AuCuInSn3 (P3m1), neutral Cu vacancy (next to 2 In and 6 Sn), 36-atom cell by PBEsol -> density of states within about 0.4 eV of the Fermi level 0.419 states/eV per atom